Calculated properties

crystal	system	method	result
Al(C₂H₇O₇P₂)(H₂O)₄²⁺ (aq)	octahedral, singlet, ligand bound by 2 phosphoryl O, protonated at alcohol O and phosphoryl O ×3; ligand, in any protonation state: 1-hydroxyethane-1,1-diphosphonate	B3LYP-D4/C-PCM with no outer waters	O-H bond length of the most positive H 0.976 Å; zero-point energy 586.2 kJ/mol; coordination number of Al 6
[TiOF(H₂O)₄]+ in water	distorted octahedral coordination, spin singlet	B3LYP-D4/C-PCM with no outer waters	O-H bond length of the most positive H 0.972 Å; zero-point energy 271.5 kJ/mol; coordination number of Ti 6
[TaCl₂(OH)₃(H₂O)](aq)	S = 0 state in an octahedral environment	B3LYP-D4/C-PCM with no outer waters	O-H bond length of the most positive H 0.972 Å; zero-point energy 166.2 kJ/mol; coordination number of Ta 6
[Mo(OH)₄(H₂O)₂](aq)	distorted octahedral, triplet	B3LYP-D4/C-PCM with no outer waters	O-H bond length of the most positive H 0.972 Å; zero-point energy 265.1 kJ/mol; coordination number of Mo 6